First-principles data

We ran DD-PBE0 on HSE06 geometries on the La_{Al}–Ga_{Al} pair in α-Al₂O₃ (charge -1, spin 1/2, about C1 symmetry, nucleus: O with 3 Al at 1.79 to 1.91 Å and 1 Ga at 2.00 Å, 2.0 Å from the atom with the most spin) (remark: this charge is never the stable one) and found that its isotropic hyperfine interaction with the oxygen-17 nucleus is -142 MHz, its anisotropic part b of the ¹⁷O hyperfine interaction (A∥ = a_iso + 2b) is -15.3 MHz, its ¹⁷O quadrupole coupling constant is 1.78 MHz and its net spin within the atom's Voronoi cell is 0.100 electrons.
We ran PBEsol ΔSCF on r²SCAN+rVV10 geometries on a surface Y atom (bonded to 5 O and F, and to O of the adsorbate; 1.2 Å below the adsorbate-free surface's top heavy atom) beside reacted MoO2Cl2 (split into ClMoO2 (on O and Y) and Cl (on Y)) on bixbyite-phase Y₂O₃ (111) surface after fluorination (3.1 × 10¹⁴ bridging F atoms/cm²) (coverage 0.52 × 10¹⁴ cm⁻²) (remark: its lab check passed, but had no case like this; other products may be lower; less sure for a transition metal in a compound) and found that its Y 3d5/2 core-level shift with respect to the substrate line is 0.67 eV.
We ran ωB97X-D3(BJ) on the transition state of the gas-phase protolysis MoHCp(CO)3 + HCl → MoCpCl(CO)3 + H2 (on the singlet surface) and found that its magnitude of the imaginary wavenumber is 610 1/cm, its Mo–H bond length (additional bond between the reactants) is 2.23 Å, its bond order (Mayer) of the additional Mo···H bonding interaction between the reactants is 0.13 and its Hirshfeld charge of the first reactant fragment is 0.47 e.
When a Zn atom (bonded to 4 O; 3.64 Å from the defect) (the higher in coupling of 2 such) at interstitial H (charge -1; as a hydroxyl; nearest metals Ga at 2.4 Å, Ga at 2.6 Å, Ga at 2.6 Å, Zn at 2.7 Å and Zn at 2.8 Å) in amorphous In-Ga-Zn oxide (In:Ga:Zn = 1:1:4) is calculated with LAK on r²SCAN geometries (remark: such values missed their lab check; a learned potential made the glass; it may ionize in a larger cell; metals trap two of the electrons, and in HSE06 such forms are almost never as stable as charge +1; includes a lasting rearrangement of the glass; the sign means little, as η is near 1), the ⁶⁷Zn NMR quadrupolar coupling parameter C_Q is 27.1 MHz.
When an O atom (neighbours Ga at 1.81 Å (which has 4 O), Zn at 1.91 Å (4 O), Zn at 1.93 Å (4 O); 3.76 Å from the defect) at an O vacancy (charge 0; the missing O was bonded to 2 Ga and 1 Zn; nearest metals Ga at 1.6 Å, Ga at 1.6 Å, Zn at 2.9 Å, Zn at 3.4 Å and Zn at 3.4 Å) in amorphous GaZnO_x (Ga/Zn = 1/2) is calculated with r²SCAN with half a core hole (remark: such values missed their lab check; a learned potential made the glass; includes a lasting rearrangement of the glass), the E_onset(with defect) − E_onset(without defect) for the same atom's O K-edge absorption is -0.17 eV and the O K-edge absorption centroid shift relative to the same atom without the defect is 0.55 eV.
We ran r2SCAN meta-GGA on an In atom (bonded to 6 O at 2.08 to 2.39 Å) in amorphous InGaO_x (In/Ga = 1/2) (quenched, defect-free, sample ID 3) (remark: such values missed their lab check, which had only other elements; a learned potential made the glass) and found that its ¹¹⁵In nuclear quadrupole coupling constant (C_Q) is -121 MHz and its EFG asymmetry parameter η is 0.30.
When wurtzite GaN with 16.7% Be and 16.7% Si on the cation sublattice (unstressed, one Ga₃₂Be₈Si₈N₄₈ SQS, +P to −P along the lowest unconstrained path located, 48 f.u. switched) is calculated with r²SCAN+rVV10 (remark: not checked against measurements), the activation barrier for ferroelectric switching is 104.0 meV per formula unit.
We ran r²SCAN on PBEsol geometries on V randomly substituted for Ni in orthorhombic NiSi (Pnma) (starting from ferromagnetic order, with defects on 6% of nickel positions, or 3.1 out of 100 sites in the crystal) (remark: this functional tends to overestimate metals' moments) and found that its average magnitude of the atomic magnetic moments is 0.02 Bohr magnetons and its maximum absolute atomic magnetic moment is 0.89 Bohr magnetons.
When substitutional K on the Ti site in amorphous Ti₃₅Al₁₅N₅₀ (sample mean, one value per site) is calculated with r2SCAN meta-GGA (remark: not checked against measurements; a learned potential made the glass; only 1 site gave a value; sites were chosen for an easy hop of the host's atom), the impurity–vacancy binding energy with a neighboring V_Ti (positive values mean attraction) is 1.29 eV and the energy barrier for hopping into an adjacent Ti vacancy is 0.17 eV.
We ran LAK on r²SCAN geometries on an In atom (neighbours O at 2.03, 2.07, 2.12, 2.15 and 2.16 Å; nearest metal In at 3.14 Å; 4.92 Å from the defect) at an O vacancy with one H 3.2 Å away (charge 0; as H on metal; the missing O was bonded to 2 Ga and 1 Zn; the metals nearest to the vacant site are Ga at 1.8 Å, In at 1.9 Å, Zn at 1.9 Å, Ga at 3.2 Å and Ga at 3.3 Å) in a-InGaZnO (In:Ga:Zn = 2:1:1) (remark: not checked against measurements; a learned potential made the glass; the isotropic part lacks core polarization; this form is never the stable one in HSE06) and found that its isotropic hyperfine parameter a for In-115 is 84.0 MHz, its principal value of A(¹¹⁵In) with the smallest magnitude is 82.0 MHz, its ¹¹⁵In HFCC (intermediate-magnitude principal component) is 82.0 MHz and its ¹¹⁵In hyperfine coupling tensor principal component (largest in magnitude) is 88.0 MHz.
When an O atom (bonded to 1 In, 2 Ga and 1 Zn; to 2 Ga and 1 Zn without the defect; 3.12 Å from the defect) at an O vacancy (charge +2; the missing O was bonded to 2 In and 1 Ga; nearest metals In at 1.4 Å, In at 2.5 Å, Zn at 2.9 Å, Ga at 3.0 Å and Zn at 3.3 Å) in a-InGaZnO (In:Ga:Zn = 5:1:3) is calculated with r2SCAN meta-GGA (remark: such values missed their lab check; a learned potential made the glass; includes a lasting rearrangement of the glass), the oxygen-17 quadrupolar coupling C_Q is -2.28 MHz and the EFG asymmetry parameter η is 0.86.
When V_O with added N near the a-Al₂O₃/a-InGaZnO₄ interface (2.0 Å into the a-Al₂O₃ from interface 1) is calculated with r2SCAN meta-GGA (remark: one site in one model; a lower state of another sort isn't counted; a lower structure may be missing; the defect moves or rebonds away from this site; includes a wider rearrangement of the stack; an unsure charge correction; not checked against measurements), the nitrogen binding energy (positive when bound, relative to the free atom) for EF at the top of the valence band of amorphous InGaZnO₄ is 5.79 eV and the binding energy with respect to atomic N (positive = exothermic binding) at EF = EV + Eg/2 of amorphous InGaZnO₄ is 3.53 eV.